First-principles data

Pt on BO2-ended BaZrO3 at −2% strain, with Ti in its skin, Ir first by LDA -> dead-layer EOT 0.454 Å of SiO₂, W_sep 3.89 J/m^2
Ir in contact with BaZrO3 having BO2 termination, a strain of −1.5% and a near-surface region containing Ti by LDA -> dead-layer EOT 0.401 Å of SiO₂, W_sep 3.90 J/m^2